Computed values

We ran r2SCAN+rVV10 on a shorted capacitor of polar (Pca21) Hf0.5Zr0.5O2 (001) between HfN(110) electrodes (8 cation planes thick, ordered alloy, rock-salt HfN strained to fit the film, abrupt single-domain model, polarization counted from cubic fluorite, at the interface that the polarization points toward) (remark: not checked against measurements; the electrode is strained by up to 5.1%; the film reconstructed here) and found that its O(film)–Hf(electrode) contacts per unit interface area is 13.9 per nm², its length of the shortest contact between oxygen in the film and hafnium in the electrode is 2.06 angstrom, its ⟨d⟩ of O(film)–Hf(electrode) contacts is 2.16 angstrom, its Zr(film)–N(electrode) contacts per unit interface area is 5.0 per nm², its length of the shortest contact between zirconium in the film and nitrogen in the electrode is 2.19 angstrom and its ⟨d⟩ of Zr(film)–N(electrode) contacts is 2.31 angstrom.